Computed values

a substitutional fluorine impurity (F_O) in amorphous InGaZnO4 (O site originally coordinated by Ga (1.89 Å), two Zn (2.07 and 2.15 Å) and In (2.13 Å)) was studied in r2SCAN (remark: a learned potential made the glass; not checked against measurements; one site in one model), where its Fermi level, counted upwards from the conduction band minimum, at which the ion takes two electrons and parts into a neutral O vacancy and a distant ion (charge +1) equals 0.87 eV.